- α-cristobalite SiO₂(101) with a single-silanol density of 4.9 nm⁻², reaction Ta-O-H* + SiH(NMe2)3 → Ta-O-SiH(NMe2)2* + HNMe2 (next cycle's ligand exchange; following O-H* + TaCl5 → O-TaCl4* + HCl and then O-TaCl4* + H2O → O-TaCl3(OH)* + HCl and then O-TaCl3(OH)* + H2O → O-TaCl2(OH)2* + HCl and then O-TaCl2(OH)2* + H2O → O-TaCl(OH)3* + HCl and then O-TaCl(OH)3* + H2O → O-Ta(OH)4* + HCl; the grafted Ta is bonded to one O and one OH of the surface), computational cell spanning 1.63 nm^2: r2SCAN+rVV10 vacuum-aligned highest occupied eigenvalue of the initial slab -7.54 eV, vacuum-referenced LUMO level of the slab prior to the reaction -1.79 eV, post-reaction HOMO level of the slab relative to E_vac (any gaseous by-product removed) -5.13 eV, slab LUMO energy relative to vacuum after the reaction step (any gaseous product removed) -1.60 eV